DFT results

Formula; Symmetry; Theory; Result
Ca₃Ni₂Sn₃; C2/m, monoclinic; r2SCAN meta-GGA; elastic stiffness C46 -2.6 GPa
Ag₂In₂SnS₆; C2/m, monoclinic; r2SCAN meta-GGA; elastic stiffness C46 -2.7 GPa
SrCaSb2As2; Pm; r²SCAN+rVV10; "elastic stiffness C11 88.1 GPa; elastic stiffness C12 38.6 GPa; elastic stiffness C13 26.7 GPa; elastic stiffness C22 92.1 GPa; elastic stiffness C23 11.3 GPa; elastic stiffness C33 71.2 GPa"
Ca₃PbI₈; R-3m, rhombohedral; r²SCAN+rVV10; "elastic stiffness C11 30.3 GPa; elastic stiffness C12 9.8 GPa; elastic stiffness C13 7.9 GPa; elastic stiffness C33 18.6 GPa; elastic stiffness C44 5.3 GPa; elastic stiffness C14 0.4 GPa"
MnFe3Ga; P21/m; r2SCAN meta-GGA; "elastic stiffness C11 222 GPa; elastic stiffness C12 91.8 GPa; elastic stiffness C13 77.1 GPa; elastic stiffness C22 269 GPa; elastic stiffness C23 47.4 GPa; elastic stiffness C33 266 GPa"
RbYMgTe₃; Cmcm, orthorhombic; r²SCAN+rVV10; "elastic stiffness C11 54.0 GPa; elastic stiffness C12 13.1 GPa; elastic stiffness C13 12.0 GPa; elastic stiffness C22 27.1 GPa; elastic stiffness C23 7.8 GPa; elastic stiffness C33 62.8 GPa"
CaLa2Sn9; P4/mmm; r2SCAN meta-GGA; "elastic stiffness C11 81.8 GPa; elastic stiffness C12 42.3 GPa; elastic stiffness C13 44.1 GPa; elastic stiffness C33 79.1 GPa; elastic stiffness C44 32.3 GPa; elastic stiffness C66 33.8 GPa"
Sc2MgZrC; P4/mmm; r2SCAN meta-GGA; "elastic stiffness C11 182 GPa; elastic stiffness C12 49.1 GPa; elastic stiffness C13 52.9 GPa; elastic stiffness C33 224 GPa; elastic stiffness C44 77.7 GPa; elastic stiffness C66 75.3 GPa"
C8H10BrNO; P-1; r²SCAN+rVV10; "elastic stiffness C44 12.2 GPa; elastic stiffness C55 9.8 GPa; elastic stiffness C66 11.5 GPa; elastic stiffness C14 0.5 GPa; elastic stiffness C15 4.3 GPa; elastic stiffness C16 -0.7 GPa"
Sr₂CoWO₆; P-1, triclinic; r²SCAN+U; "elastic stiffness C11 213 GPa; elastic stiffness C12 131 GPa; elastic stiffness C13 99.5 GPa; elastic stiffness C22 217 GPa; elastic stiffness C23 103 GPa; elastic stiffness C33 253 GPa"
Bi₂CdO₆; P321, trigonal; r2SCAN meta-GGA; "elastic stiffness C11 193 GPa; elastic stiffness C12 98.0 GPa; elastic stiffness C13 94.3 GPa; elastic stiffness C33 144 GPa; elastic stiffness C44 42.6 GPa; elastic stiffness C14 -1.1 GPa"
Sc₃CS₂; C2/m, monoclinic; r2SCAN meta-GGA; elastic stiffness C46 15.0 GPa
Sc6AlSn; P4/mmm; r2SCAN meta-GGA; "elastic stiffness C11 103 GPa; elastic stiffness C12 52.3 GPa; elastic stiffness C13 49.1 GPa; elastic stiffness C33 104 GPa; elastic stiffness C44 54.0 GPa; elastic stiffness C66 55.5 GPa"
Ca₂Zn₃; Cmcm, orthorhombic; r2SCAN meta-GGA; "elastic stiffness C11 40.3 GPa; elastic stiffness C12 28.3 GPa; elastic stiffness C13 33.5 GPa; elastic stiffness C22 58.5 GPa; elastic stiffness C23 40.4 GPa; elastic stiffness C33 68.8 GPa"
Sr₆Nb₂O₁₁; P1, triclinic; r2SCAN meta-GGA; "elastic stiffness C45 2.7 GPa; elastic stiffness C46 -3.8 GPa; elastic stiffness C56 -1.8 GPa"
Sc6Ru5In; Immm; r2SCAN meta-GGA; "elastic stiffness C44 57.0 GPa; elastic stiffness C55 76.5 GPa; elastic stiffness C66 55.3 GPa"
VOs; Pm-3m; r2SCAN meta-GGA; "elastic stiffness C11 464 GPa; elastic stiffness C12 212 GPa; elastic stiffness C44 154 GPa"
Ba₅LaSe₆; C2/m, monoclinic; r²SCAN+rVV10; "elastic stiffness C11 78.0 GPa; elastic stiffness C12 24.2 GPa; elastic stiffness C13 34.1 GPa; elastic stiffness C22 78.3 GPa; elastic stiffness C23 34.1 GPa; elastic stiffness C33 68.0 GPa"
C5H4N2O5Pb; P21/c; r²SCAN+rVV10; "elastic stiffness C11 68.5 GPa; elastic stiffness C12 54.2 GPa; elastic stiffness C13 27.4 GPa; elastic stiffness C22 118 GPa; elastic stiffness C23 20.6 GPa; elastic stiffness C33 41.1 GPa"
Ba7Hf(BO3)6; R-3; r2SCAN meta-GGA; elastic stiffness C15 1.4 GPa
Hf₄GeAs₃; P-3m1, trigonal; r2SCAN meta-GGA; "elastic stiffness C11 202 GPa; elastic stiffness C12 79.0 GPa; elastic stiffness C13 101 GPa; elastic stiffness C33 226 GPa; elastic stiffness C44 120 GPa; elastic stiffness C14 1.8 GPa"
BaMgSnSb₂; Cmc2₁, orthorhombic; r²SCAN+rVV10; "elastic stiffness C44 13.9 GPa; elastic stiffness C55 21.4 GPa; elastic stiffness C66 34.6 GPa"
Mn₂Fe; C2/c, monoclinic; r2SCAN meta-GGA; "elastic stiffness C11 150 GPa; elastic stiffness C12 80.9 GPa; elastic stiffness C13 15.5 GPa; elastic stiffness C22 203 GPa; elastic stiffness C23 7.9 GPa; elastic stiffness C33 221 GPa"
Li₄Ca₂MgSi₂N₆; C2/m, monoclinic; r2SCAN meta-GGA; "elastic stiffness C11 188 GPa; elastic stiffness C12 41.5 GPa; elastic stiffness C13 64.1 GPa; elastic stiffness C22 254 GPa; elastic stiffness C23 67.7 GPa; elastic stiffness C33 237 GPa"
La₂Pd₅Ge; I4mm, tetragonal; r2SCAN meta-GGA; "elastic stiffness C11 104 GPa; elastic stiffness C12 101 GPa; elastic stiffness C13 46.4 GPa; elastic stiffness C33 112 GPa; elastic stiffness C44 15.7 GPa; elastic stiffness C66 28.1 GPa"
Na₂Cu₂Si₄O₁₁; P-1, triclinic; r2SCAN meta-GGA; "elastic stiffness C45 -5.5 GPa; elastic stiffness C46 -14.7 GPa; elastic stiffness C56 17.9 GPa"
Y₃Pt₇Ag₂; R-3m, rhombohedral; r2SCAN meta-GGA; "elastic stiffness C11 256 GPa; elastic stiffness C12 135 GPa; elastic stiffness C13 108 GPa; elastic stiffness C33 272 GPa; elastic stiffness C44 33.5 GPa; elastic stiffness C14 12.7 GPa"
C₁₀H₁₂F₆FeN₄O₆S₂; P-1, triclinic; r²SCAN+rVV10; "elastic stiffness C45 -0.7 GPa; elastic stiffness C46 -2.3 GPa; elastic stiffness C56 1.3 GPa"
CoFeS4; P2/m; r2SCAN meta-GGA; "elastic stiffness C11 280 GPa; elastic stiffness C12 82.2 GPa; elastic stiffness C13 45.5 GPa; elastic stiffness C22 248 GPa; elastic stiffness C23 50.5 GPa; elastic stiffness C33 327 GPa"
Sc₂CoGeSi; C2/m, monoclinic; r2SCAN meta-GGA; elastic stiffness C46 -0.8 GPa
V₄CrIr; Cmmm, orthorhombic; r2SCAN meta-GGA; "elastic stiffness C44 104 GPa; elastic stiffness C55 133 GPa; elastic stiffness C66 107 GPa"
AgSF; P-1, triclinic; r2SCAN meta-GGA; "elastic stiffness C45 4.1 GPa; elastic stiffness C46 1.5 GPa; elastic stiffness C56 -1.9 GPa"